* SbTaS2Se2 (P-6m2), -0.5% uniaxial deformation along [11-20]: PBE+D3(BJ) volume per atom 21.7 Å^3/atom
* Ge2Si (Pmn21): LDA transverse wave speed cT in a polycrystalline solid 3.545 km s⁻¹, Debye temperature from elastic wave velocities 420.8 K
* RuCoPtNi (Pmmm): r²SCAN (remark: doubtful: it includes the strain energy of another functional's geometry) E_form 0.02 eV per atom
* GaAlB2N4 (P1), P1 chemical order, 54% hetero-pairs: PET-MAD-S 1.6 (machine-learned potential) E − E(Cm order, 54% unlike pairs) -56.25 meV per atom